With r²SCAN, we obtain for CdAl<sub>2</sub>B<sub>3</sub> in P-3m1 an enthalpy of formation of 0.03 eV per atom.
With HSE06, we obtain for Ca<sub>8</sub>Gd<sub>15</sub>AgO<sub>32</sub> in C2/m a calculated energy band gap of 1.93 eV.
Calculations on HfW2O2Se4 in P-3m1 with r²SCAN+rVV10 yield a calculated energy band gap of 1.53 eV.
With r²SCAN+rVV10, we obtain for K<sub>5</sub>Bi<sub>4</sub>SbS<sub>10</sub> in R-3m a calculated density of 4.61 g/cm³ and an E<sub>coh</sub> per atom of 3.34 eV per atom.
Calculations on the (121) surface plane of AgAlSnS<sub>4</sub> in I-4 with r²SCAN (remark: may be polar) yield a surface energy of 0.53 J m-2.
With r²SCAN+rVV10, we obtain for PbGaF<sub>7</sub> in P2<sub>1</sub> a V/N of 12.3 Å3/atom.
With r²SCAN+U+rVV10, we obtain for Cu<sub>2</sub>V<sub>2</sub>O<sub>7</sub> in P-1 (remark: the magnetic order is undecided) a net magnetization of 0.00 μB/atom.
With r²SCAN, against HSE06's band edges, we obtain for O vacancy in BaSrZr2O6 in Pmn21 a thermal ionisation energy of the V_O donor to the conduction band of 0.64 eV and a depth of the defect's deepest level from the nearer band edge of 1.45 eV.
Calculations on SrBeSi in P63/mmc (compare: mixture) with PBEsol yield a PBEsol equilibrium volume of 20.92 Å3/atom and a formation energy calculated with the PBEsol functional of -0.289 eV per atom.
Calculations on Cs<sub>5</sub>LaBi<sub>4</sub>Te<sub>10</sub> in C2/m with r²SCAN+rVV10 yield a rigidity modulus of 15 GPa and a modulus of elasticity of 39 GPa.
Calculations on Sc2Te2Se in R-3m with r²SCAN yield a high-frequency dielectric constant ε<sub>∞</sub> (r2SCAN) of 11.03.
Calculations on Ti<sub>2</sub>Ir<sub>2</sub>SnTe in P-4m2 with r²SCAN yield a net magnetization of 0.00 μB/atom.
With r²SCAN, we obtain for TiV<sub>2</sub>Tc<sub>3</sub> in P4/mmm an average energy of a set of vacancies of 3.13 eV.
Calculations on LiP<sub>3</sub>H<sub>2</sub> in Pna2<sub>1</sub> with r²SCAN yield a V/N of 16.8 Å3/atom.
Calculations on the (210) surface plane of Sr<sub>3</sub>HfO<sub>5</sub> in P4/mbm with r²SCAN+rVV10 yield a surface energy of 1.20 J m-2.
With r²SCAN, we obtain for the (411) surface plane of Ba<sub>3</sub>Bi<sub>4</sub>O<sub>12</sub> in Im-3m a surface energy of 0.84 J m-2.